Simulation summary

| Formula | Symmetry | Case | Method | Remark | Result |
|---|---|---|---|---|---|
| V2O5(001) [P21/m]/BaAu2O4(100) [I41/a] stack | - | - | r²SCAN+rVV10 | - | shortest film–substrate distance 2.10 angstrom |
| Cu2HgI4 | P-42m | - | r²SCAN+rVV10 | - | size of the Hg NMR quadrupolar coupling CQ 18.2 MHz; highest pure quadrupole resonance frequency of mercury 9.12 MHz |
| La3CuSiSe7 | P63 | mobile electrons | r²SCAN+SOC | - | thermopower at 300 K for a doping level of 1e+21 cm⁻³ -19 uV/K |
| Na3IrH6 | Pnma | 193Ir nuclear gamma resonance (NGR) spectrum | r2SCAN | - | Ir Mössbauer ΔEQ 0.61 mm/s; electric field gradient (EFG) Vzz at iridium nuclei 3.78 ×10²¹ V/m²; EFG asymmetry (Ir) 0.49 |
| TaN(11-20) [P-62m]/ScPt3(100) [Pm-3m] stack | - | - | r²SCAN+rVV10 | - | contact potential difference Φ(TaN) − Φ(ScPt3) 0.48 eV |
| Fe2Pt | C2/m | - | r²SCAN+SOC | - | orbital magnetic moment of platinum with spins along [−0.61 0 1] 0.091 μ_B; orbital magnetic moment of platinum with spins along [0.65 0 1] 0.096 μ_B |
| C26H18N8O6 | P-1 | - | r²SCAN+rVV10 shifted to the HSE06 gap | - | optical constant n at 589 nm 1.61; optical absorption coefficient for vertical transitions at a wavelength of 589 nm 9.0 per μm |
| Cs2RbIrO4 | I-4m2 | 193Ir Mössbauer spectrum | r2SCAN | - | Ir Mössbauer ΔEQ 4.13 mm/s; electric field gradient (EFG) Vzz at iridium nuclei 26.8 ×10²¹ V/m²; EFG asymmetry (Ir) 0.00 |
| double perovskite Sr2AlNbO6 | - | W incorporated on the Nb sublattice (WNb), in the growth that favours it most | r²SCAN with HSE06 band edges | further charges may be stable | formation energy with the Fermi level at midgap -1.04 eV |
| AuRhS2 | P2/c | - | r2SCAN | - | electric field gradient (EFG) Vzz at gold nuclei -39.8 ×10²¹ V/m²; EFG asymmetry (Au) 0.21; size of the Au NMR quadrupolar coupling CQ 526 MHz; highest pure quadrupole resonance frequency of gold 265 MHz |
| Cu2ZnGeSe2S2 | Fmm2 | - | HSE06+SOC | - | intrinsic Seebeck coefficient along the a axis at 600 K -99 uV/K; intrinsic Seebeck coefficient along the a axis at 900 K -64 uV/K; intrinsic b-axis thermopower at 600 K -932 uV/K; intrinsic b-axis thermopower at 900 K -616 uV/K; thermoelectric power of the undoped crystal parallel to the c axis at 600 K -604 uV/K; thermoelectric power of the undoped crystal parallel to the c axis at 900 K -373 uV/K |
| AgNb3O8 | Ibam | Nb-on-Ag antisite defect (NbAg), in equilibrium with the phases into which the crystal would decompose | r²SCAN with HSE06 band edges | further charges may be stable | formation energy with the Fermi level at midgap 2.46 eV |
| Ba3AsN | C2/m | mobile electrons | HSE06+SOC | - | (PF/τ)_max (300 K, abs(S) ≥ 100 μV/K) 8.0 ×10¹⁰ W/(m K² s) |
| NiPt6Ge | Fmmm | - | r²SCAN+SOC | - | anisotropy constant K 3.19 MJ/m³; magnetic anisotropy energy (MAE) 2.4 meV per magnetic atom |
| LaIrPtAl2 | P4/nmm | - | r2SCAN | - | electric field gradient (EFG) Vzz at iridium nuclei 27.7 ×10²¹ V/m²; EFG asymmetry (Ir) 0.00 |
| Y2CuAu | Amm2 | 197Au nuclear gamma resonance (NGR) spectrum | r2SCAN | - | Au Mössbauer ΔEQ 2.68 mm/s; electric field gradient (EFG) Vzz at gold nuclei 23.3 ×10²¹ V/m²; EFG asymmetry (Au) 0.74 |